{"formula": "ordered BaHf0.5Zr0.5O3", "sg": "P4/mmm", "case": "neutral V_Hf center, vs. pure elements, 40 atoms/cell", "xc": "DFT-LDA", "remark": "doubtful: it includes the strain energy of another functional's geometry", "defect formation enthalpy ΔH_f [eV]": 17.53}